Formula & Symmetry & System & Method & Result \\
\hline
CoPdNi$_{3}$ & R3m, No. 160 & - & DFT-r2SCAN & lattice parameter a 2.550 angstrom; unit cell dimension c 30.91 angstrom; density 9.770 g/cm^3; mean nearest-neighbor separation 2.470 angstrom; shortest interatomic distance 2.444 angstrom \\
HfCrCo & Amm2, No. 38 & Mn$_\text{Co}$ center (next to 2 Co, 4 Cr and 6 Hf), 1 out of 12 & r2SCAN+rVV10 & electronic DOS in a window of about ±0.4 eV centered on the Fermi energy 1.004 states/eV per atom \\